Calculations on the reaction SiH3CH3* → SiH2CH3* + H* on Si-terminated NiSi2(111) precovered with 5.2 CH3 per nm² (1.15 nm² cell) with RPBE//rev-vdW-DF2 (remark: not checked against measurements) yield a reaction energy with each species adsorbed separately of -0.07 eV.
With ωB97M-V//r2SCAN+rVV10, we obtain for the reaction O-H* + O-SiHCl2* → (O)2SiHCl* + HCl (later ligand exchange; following O-H* + SiHCl3 → O-SiHCl2* + HCl; the grafted Si is bonded to one O of the surface) on α-phase Al<sub>2</sub>O<sub>3</sub>(0001) surface after hydroxylation, with an areal density of bridging OH of 15.3 nm⁻² (1.37 nm² simulation cell) (remark: not checked against measurements) a reaction energy to infinitely separated products (best site among those sampled) of 0.45 eV.
Calculations on the reaction HCOOH* + I* → HCOO* + HI* on Mo(321) precovered with 5.4 I per nm² (1.11 nm² cell) with RPBE//rev-vdW-DF2 (remark: not checked against measurements; the layer rearranges into a higher form than its reference, and a lower one may exist) yield a reaction energy with each species adsorbed separately of -0.25 eV.
Calculations on cyclo[C(CH<sub>3</sub>)(O)CHCHCHCH]* → CH<sub>3</sub>C(O)CHCHCHCH* on Pt(111) with RPBE//rev-vdW-DF2 (remark: not checked against measurements) yield a reaction energy with each species adsorbed separately of -0.45 eV.
With r2SCAN on r2SCAN+rVV10 geometries, we obtain for the reaction Te-O + HF → Te-F + H-O of one molecule with one Te-O bond in amorphous TeO2 (lowest found in a search over such bonds) (remark: the same calculation in r2SCAN+rVV10 missed its lab check on reaction energies; a learned potential made the glass; the attacked bond doesn't fully break) a reaction energy relative to the gas-phase molecule and the pristine glass (negative = exothermic) of -1.01 eV.
With r2SCAN+rVV10, we obtain for the ligand transfer O* + NbCl5 → O-NbCl4* + Cl*, which hands Cl to a top In atom (originally bonded to 5 O) on (111)-oriented bixbyite In<sub>2</sub>O<sub>3</sub> with a clean surface (in-plane supercell area: 1.78 nm2) (remark: not checked against measurements; a halogen has also taken the site of a surface O) a ΔE<sub>rxn</sub> (separated reactants → product, most favourable site found) of -3.50 eV.
Calculations on the reaction Al(CH3)* → Al* + CH3* on Al/Rh-terminated RhAl(110) precovered with 5.9 Al(CH3) per nm² (1.01 nm² cell) with r2SCAN+rVV10//rev-vdW-DF2 (remark: this method puts whole depositions too far uphill; the layer rearranges into a higher form than its reference, and a lower one may exist) yield a reaction energy with each species adsorbed separately of 1.91 eV.
With rev-vdW-DF2, we obtain for the reaction Co(iPr-amd)* → Co(CH3CH(CH3)NC(CH2)NCH(CH3)CH3)* + H* on Co/Si-terminated CoSi2(110) (iPr-amd: N,N'-diisopropylacetamidinate) (remark: this method puts whole depositions too far uphill) a reaction energy with each species adsorbed separately of 0.47 eV.
Calculations on the reaction Cu(CH3N(CH3)CH2C(CH3)O)(dmap)* → Cu(dmap)* + CH3N(CH3)CH2C(CH3)O* on Al/Cu-terminated θ-CuAl2(101) (dmap: 1-dimethylamino-2-propoxide) with r2SCAN+rVV10//rev-vdW-DF2 (remark: this method puts whole depositions too far uphill; a bond is so stretched that an adsorbate may be little more than its pieces) yield a reaction energy with each species adsorbed separately of -1.81 eV.
Calculations on the reaction Se-Se + CH3OH → Se-OCH3 + H-Se of one molecule with one Se-Se bond in a-GeSe<sub>2</sub> (bond length 2.35 Å at one typical site, Se under attack bonded to 1 Se and 1 Ge, leaving Se to 1 Se and 1 Ge, inclined 100° to the bond) with rev-vdW-DF2 on r2SCAN+rVV10 geometries (remark: the same calculation in r2SCAN+rVV10 missed its lab check on reaction energies; a learned potential made the glass) yield a reaction energy relative to the gas-phase molecule and the pristine glass (negative = exothermic) of 0.98 eV.
With rev-vdW-DF2, we obtain for the dissociation of CH<sub>2</sub>CH* into CH<sub>2</sub>C* and H* on the Si-terminated HfSi(210) surface (lattice parameters b < c < a) (remark: not checked against measurements) a reaction energy with each species adsorbed separately of 0.22 eV.
With rev-vdW-DF2, we obtain for the reaction Me-amd* → CH3NC(CH3)NCH2* + H* on Al/Cu-terminated η2-CuAl(001) (axes b < c < a) (Me-amd: N,N'-dimethylacetamidinate) (remark: not checked against measurements) a reaction energy with each species adsorbed separately of 0.19 eV.
With rev-vdW-DF2, we obtain for the decomposition of chemisorbed or physisorbed SiH<sub>3</sub>OCH(CH<sub>3</sub>)<sub>2</sub> to surface-bound SiH<sub>2</sub>OCH(CH<sub>3</sub>)<sub>2</sub> and H on Si/Ti-terminated Ti<sub>5</sub>Si<sub>3</sub>(0001) (remark: not checked against measurements; the program warned about an electronic state) a reaction energy with each species adsorbed separately of -1.01 eV.
Calculations on the reaction Ru(CH2CHCHCH2)(PhEt)* + O* → Ru(cyclo[C(CHCH3)CHCHCHCHCH])(CH2CHCHCH2)* + OH* on Ru(0001) (PhEt: ethylbenzene) with r2SCAN+rVV10//rev-vdW-DF2 (remark: this method puts whole depositions too far uphill; a bond is so stretched that an adsorbate may be little more than its pieces; an adsorbate's ring lies on the surface, and has nearly left its metal) yield a reaction energy with each species adsorbed separately of -0.51 eV.
With r2SCAN+rVV10//rev-vdW-DF2, we obtain for the reaction MoBr<sub>4</sub>* + SiI<sub>3</sub>* → MoBr<sub>3</sub>* + SiBrI<sub>3</sub>* on Si-terminated hexagonal MoSi<sub>2</sub>(10-11) (remark: this method puts whole depositions too far uphill; the surface itself rearranges; an adsorbate has partly split) a reaction energy with each species adsorbed separately of 1.13 eV.
Calculations on the reaction Al-N + CH3OH → Al-OCH3 + H-N of one molecule with one Al-N bond in a-AlN (mean from a sample of 3 typical bonds) with r2SCAN on r2SCAN+rVV10 geometries (remark: the same calculation in r2SCAN+rVV10 missed its lab check on reaction energies; a learned potential made the glass; the search is unsure in glasses with a metal; many such bonds gave no path; at some sites the attacked bond doesn't fully break) yield a reaction energy relative to the gas-phase molecule and the pristine glass (negative = exothermic) of 5.07 eV.
With optB88-vdW//rev-vdW-DF2, we obtain for the reaction Zr(N(CH3)2)4* + H* → Zr(N(CH3)2)3* + HN(CH3)2* on Al-terminated D023-ZrAl3(110) (remark: this method puts whole depositions too far uphill) a reaction energy with each species adsorbed separately of -0.34 eV.
Calculations on the etch step (*N)2(*NH)Si(NH2) + HF(g) + HF(g) → (*N)(*NH)SiF(NH2) + *NH + HF(g) (HF breaking the Si-N back bond (to *N), with a second HF as the proton's relay) on β-Si<sub>3</sub>N<sub>4</sub>(0001) terminated with 6.0 NH<sub>2</sub>/nm² and 6.0 NH/nm² (in-plane supercell area: 1.50 nm2) with r2SCAN+rVV10 (remark: not checked against measurements) yield an overall reaction energy, separated reactants to separated products of 0.55 eV, an energy of reaction at the most favorable site found, from isolated reactants to desorbed products of -0.41 eV and an E(adsorbed products) − E(separated reactants) of 0.20 eV.
Calculations on the etch step *TiF2 + *O + HF(g) + H2O(g) → *TiF2-F + *O-H + H2O(g) (HF splitting its H-F bond over TiF2 and O, with H2O as the proton's relay) on fluorinated (110) facet of rutile-phase TiO<sub>2</sub> bearing 5.2 terminally bonded and 5.2 bridge-bonded fluorine atoms per nm² (initial bond lengths of one Ti at the site: Ti–O 1.86, 1.90, 1.90, 2.02 Å and Ti–F 1.97, 1.97 Å, 1.15 nm² cell) with r2SCAN+rVV10 (remark: not checked against measurements; an adsorbed atom ends beneath the surface; other bonds change too; sensitive to the slab's thickness; the surface is metastable, as it has a lower form) yield an energy of reaction at the most favorable site found, from isolated reactants to desorbed products of -1.07 eV.
Calculations on the reaction Hf(N(CH3)2)2Cp(NH)* → Hf(HN(CH3)2)(N(CH3)2)CpN* on Hf/N-terminated HfN(100) with optB88-vdW//rev-vdW-DF2 (remark: this method puts whole depositions too far uphill) yield a reaction energy with each species adsorbed separately of 1.03 eV.
With r2SCAN+rVV10, we obtain for the reaction As-As + H2 → As-H + H-As of one molecule with one As-As bond in amorphous As2Se3 (lowest found in a search over such bonds) (remark: this method missed its lab check on reaction energies; a learned potential made the glass) a reaction energy relative to the gas-phase molecule and the pristine glass (negative = exothermic) of 0.15 eV.
With rev-vdW-DF2//r2SCAN+rVV10, we obtain for the etch step *GaBr + HBr(g) → *GaBr-Br + H (on 1 P), where Br is shared with Ga (HBr splitting its H-Br bond; once the site has reacted with 1 HBr) on bare GaP(110) (1.25 nm² cell) (remark: not checked against measurements; the product is barely a minimum) a reaction energy from the separated reactants to the product of -0.74 eV.
With rev-vdW-DF2, we obtain for the reaction TaCp2* → Ta(cyclo[CCHCHCHCH])(Cp)* + H* on N-terminated ε-TaN(10-11) (remark: this method puts whole depositions too far uphill; an adsorbate's ring lies on the surface, and has nearly left its metal) a reaction energy with each species adsorbed separately of -1.16 eV.
With RPBE//rev-vdW-DF2, we obtain for the reaction Rh(CF3C(O)CC(CF3)O)(CO)2* → Rh(CO)2* + CF3C(O)CC(CF3)O* on Rh(100) (remark: this method puts whole depositions too far uphill) a reaction energy with each species adsorbed separately of -0.58 eV.
Calculations on the reaction CH2OH* → HCHO* + H* on Ir(100) with optB88-vdW//rev-vdW-DF2 (remark: not checked against measurements) yield a reaction energy with each species adsorbed separately of -0.26 eV.
Calculations on the reaction Ga-O + NH3 → Ga-NH2 + H-O of one molecule with one Ga-O bond in a-Ga<sub>2</sub>O<sub>3</sub> (mean from a sample of 3 typical bonds) with r2SCAN on r2SCAN+rVV10 geometries (remark: the same calculation in r2SCAN+rVV10 missed its lab check on reaction energies; a learned potential made the glass; the search is unsure in glasses with a metal; at some sites the attacked bond doesn't fully break; at some sites it includes a lasting rearrangement of the glass) yield a reaction energy relative to the gas-phase molecule and the pristine glass (negative = exothermic) of 1.33 eV.
With r2SCAN+rVV10//rev-vdW-DF2, we obtain for the reaction Ni(tmeda)Cl* → Ni(tmeda)* + Cl* on Al-terminated NiAl(100) (tmeda: tetramethylethylenediamine) (remark: this method puts whole depositions too far uphill) a reaction energy with each species adsorbed separately of -0.02 eV.
Calculations on the reaction Si-O + CH3OH → Si-OCH3 + H-O of one molecule with one Si-O bond in amorphous SiO<sub>2</sub> (OH/Si = 1/6, modeled as Si<sub>36</sub>O<sub>75</sub>H<sub>6</sub>) (one site chosen for a low-lying TS, d(Si–O) = 1.63 Å, ∠Si–O–Si = 136°, 4 O on the attacked Si, 2 Si on the leaving O) with PBE0-D3(BJ) on r2SCAN+rVV10 geometries (remark: the same calculation in r2SCAN+rVV10 missed its lab check on reaction energies; the glass is a bond-switching model) yield a reaction energy relative to the gas-phase molecule and the pristine glass (negative = exothermic) of -0.14 eV.
Calculations on the surface step Ti(CH<sub>3</sub>)Cl<sub>3</sub>* + Al* ⟶ Ti(CH<sub>3</sub>)Cl<sub>2</sub>* + AlCl* on Al<sub>3</sub>Ti(110) terminated by Al with r2SCAN+rVV10//rev-vdW-DF2 (remark: this method puts whole depositions too far uphill; may include the slab's own magnetism) yield a reaction energy with each species adsorbed separately of -0.05 eV.
Calculations on the reaction O-H* + ZrCp(NMe2)3 → O-Zr(NMe2)3* + CpH (first ligand exchange) on α-cristobalite SiO2(101) with 4.9 single silanols per nm² (1.63 nm² cell) with HSE06-D3(BJ)//r2SCAN+rVV10 (remark: not checked against measurements; other bonds change too) yield an overall reaction energy ΔE (isolated reactants → isolated products) of -2.07 eV and an energy change on going from infinitely separated reactants to surface-bound products, before any desorb of -1.57 eV.
Calculations on the surface reaction Al(N(CH<sub>3</sub>)<sub>2</sub>)_ads → Al_ads + N(CH<sub>3</sub>)<sub>2</sub>_ads on Al/Ru-terminated RuAl(110) with RPBE//rev-vdW-DF2 (remark: this method puts whole depositions too far uphill) yield a reaction energy with each species adsorbed separately of 1.04 eV.
Calculations on the reaction SiHCl3* → SiHCl2* + Cl* on Si-terminated Mo3Si(110) precovered with 5.9 I per nm² (1.35 nm² cell) with RPBE//rev-vdW-DF2 (remark: not checked against measurements; an adsorbed state may be short-lived) yield a reaction energy with each species adsorbed separately of 3.01 eV.